{"formula": "Fe2Pd3Ni", "sg": "C2/m", "xc": "optB88-vdW", "average DOS within approximately ±0.2 eV of the Fermi level [states/eV per atom]": 0.928, "spin polarization near EF [%]": -68.98, "maximum local spin moment [Bohr magnetons]": 2.957}
{"formula": "tetragonal TiAu₄", "sg": "#87", "case": "+2% biaxial strain in the (001) plane", "xc": "DFT-LDA", "remark": "doubtful: the average over energy may be far from the value at the Fermi level itself, and can even change the other way", "average DOS within approximately ±0.2 eV of the Fermi level [states/eV per atom]": 0.519}
{"formula": "tetragonal Nb₅Fe", "sg": "#123", "xc": "DFT-LDA", "average DOS within approximately ±0.2 eV of the Fermi level [states/eV per atom]": 0.955, "spin polarization near EF [%]": 4.23, "maximum local spin moment [Bohr magnetons]": 0.799}
{"formula": "Zr3STe5", "sg": "P3m1", "xc": "v2-sregTM", "average DOS within approximately ±0.2 eV of the Fermi level [states/eV per atom]": 0.262}
{"formula": "tetragonal TaMn₂Ga", "sg": "#123", "case": "+2.4% biaxial strain in the (001) plane", "xc": "vdW-DF-cx", "average DOS within approximately ±0.2 eV of the Fermi level [states/eV per atom]": 0.709, "⟨vF⟩ [10⁵ m/s]": 2.213, "spin polarization near EF [%]": -78.34, "maximum local spin moment [Bohr magnetons]": 1.161}
{"formula": "tetragonal Ta₃Fe₂Cu", "sg": "#123", "xc": "GGA-PBEsol", "average DOS within approximately ±0.2 eV of the Fermi level [states/eV per atom]": 0.784, "spin polarization near EF [%]": 40.02, "maximum local spin moment [Bohr magnetons]": 1.080}
{"formula": "Ba2PtCu", "sg": "Amm2", "xc": "r²SCAN", "average DOS within approximately ±0.2 eV of the Fermi level [states/eV per atom]": 0.627, "⟨vF⟩ [10⁵ m/s]": 4.331, "shear modulus (VRH average) [GPa]": 14.60, "Hill-averaged Young's modulus [GPa]": 37.68, "energy difference ΔE with respect to the R3m phase [meV/atom]": 27.06, "polycrystalline Poisson's ratio ν (Hill average)": 0.291}
{"formula": "tetragonal Sr₂Co₃Sb₄", "sg": "#115", "xc": "r²SCAN", "average DOS within approximately ±0.2 eV of the Fermi level [states/eV per atom]": 0.544, "spin polarization near EF [%]": -20.30, "maximum local spin moment [Bohr magnetons]": 1.057}
{"formula": "VWS3Se", "sg": "R3m", "xc": "rev-vdW-DF2", "average DOS within approximately ±0.2 eV of the Fermi level [states/eV per atom]": 0.292, "spin polarization near EF [%]": -29.17, "maximum local spin moment [Bohr magnetons]": 0.708}
{"formula": "Hf2FeCu", "sg": "P4/mmm", "xc": "r²SCAN-L", "average DOS within approximately ±0.2 eV of the Fermi level [states/eV per atom]": 0.703, "⟨vF⟩ [10⁵ m/s]": 3.232}
{"formula": "rhombohedral YNiCuZn", "sg": "#160", "case": "+2% uniaxial strain along [11-20], other dimensions held", "xc": "GGA-PBEsol", "average DOS within approximately ±0.2 eV of the Fermi level [states/eV per atom]": 0.565, "⟨vF⟩ [10⁵ m/s]": 5.115, "E_strained − E_unstrained [meV/atom]": 3.433, "uniaxial stress (+ tensile, − compressive) [GPa]": 3.348}
{"formula": "PuSi2", "sg": "P6/mmm", "xc": "HSE", "remark": "not the ground state", "average DOS within approximately ±0.2 eV of the Fermi level [states/eV per atom]": 0.317, "spin polarization near EF [%]": 30.14, "maximum local spin moment [Bohr magnetons]": 5.153}
{"formula": "monoclinic ZrTi₂Ta₆", "sg": "#12", "xc": "r²SCAN", "average DOS within approximately ±0.2 eV of the Fermi level [states/eV per atom]": 1.552, "shear modulus (VRH average) [GPa]": 41.15, "Hill-averaged Young's modulus [GPa]": 113.8, "polycrystalline Poisson's ratio ν (Hill average)": 0.383, "speed of sound (longitudinal, polycrystalline) [km s⁻¹]": 4.113, "polycrystalline transverse sound velocity [km s⁻¹]": 1.792}
{"formula": "Ni6IrPt", "sg": "P4/mmm", "case": "on the lattice of Rh6IrPt", "xc": "TM", "average DOS within approximately ±0.2 eV of the Fermi level [states/eV per atom]": 1.433, "spin polarization near EF [%]": -68.18, "maximum local spin moment [Bohr magnetons]": 0.962}
{"formula": "rhombohedral SbB₄P₅", "sg": "#160", "xc": "HSE", "average DOS within approximately ±0.2 eV of the Fermi level [states/eV per atom]": 0.080}
{"formula": "trigonal Ti₃S₄Te₂", "sg": "#156", "xc": "DFT-LDA", "average DOS within approximately ±0.2 eV of the Fermi level [states/eV per atom]": 0.391}